Calculated properties

Calculations on an O dangling bond (back-bonded to two Al atoms) with added H near the amorphous Al₂O₃/monolayer MoS₂ interface (a-Al₂O₃ side of interface 1, d = 1.3 Å) with HSE06+D3(BJ) (remark: one site in one model; the defect moves or rebonds away from this site; includes a wider rearrangement of the stack; its depth differs with its charge; a lower structure may be missing; not checked against measurements) yield a binding energy (positive if bound) relative to interstitial H 6.5 Å into the amorphous Al2O3 (Fermi level at the VBM of monolayer MoS2) of -0.13 eV.